DFT results

Crystal, Symmetry, Functional, Electronic dielectric constant, Frequency of the lowest Γ-point optical mode [cm⁻¹], Maximum zone-center phonon frequency with LO-TO splitting [cm⁻¹]
monoclinic metaboric acid, P2_1, DFT (r2SCAN), 2.71, 136, 3282
Bi8Zr3Ti5O28, P1, r2SCANh, 5.44, 32, 796